Calculated properties

crystal & symmetry & case & theory & result \\
\hline
NaBH3 & P-1, triclinic & (010) facet, 12.7 Å film & PET-OMAD-S (machine-learned potential) & specific surface energy 0.23 J/m^2 \\
Pb4S3Se & P2_1/m, monoclinic & - & BLYP & theoretical direct band gap 0.495 eV \\